N on the O site (N_O) in rutile germanium(IV) oxide (spin magnetic moments of 1 and 0 μB in charge states +2 and +1, respectively, metastable in charge state +2) was studied in HSE06 + one-dimensional multiphonon theory (remark: one charge is never the lowest (negative U); such values missed their lab check badly, and real capture can be far faster), where its direct NMP hole capture cross section, 300 K, charge state +1 equals 2.3e-20 cm², its direct NMP hole capture cross section, 150 K, charge state +1 equals 1e-22 cm², its direct NMP hole capture cross section, 450 K, charge state +1 equals 4.3e-19 cm², its direct multiphonon rate coefficient for hole capture at T = 300 K into the defect with initial charge q = +1 equals 2.4e-13 cm³/s and its thermal activation energy of σ_p near 300 K, hole capture by the defect in charge state +1 equals 0.20 eV.
Within HSE06 + one-dimensional multiphonon theory, the La-vacancy pair (La_Zr–V_O) in HfZrO₄ (hafnium zirconate) (space group Pc, no. 7) (on the O sublattice with 1 Hf and 2 Zr neighbours, average bond length 2.11 Å, total magnetization 1 μB for q = +2 and 0 μB for q = +1) (remark: the host also self-traps holes; such values missed their lab check badly, and real capture can be far faster) is found to have a direct NMP hole capture cross section, 300 K, charge state +1 of 1.5e-17 cm², a direct NMP hole capture cross section, 150 K, charge state +1 of 1.1e-18 cm², a direct NMP hole capture cross section, 450 K, charge state +1 of 5.6e-17 cm², a direct multiphonon rate coefficient for hole capture at T = 300 K into the defect with initial charge q = +1 of 1.1e-10 cm³/s and a thermal activation energy of σ_p near 300 K, hole capture by the defect in charge state +1 of 0.09 eV.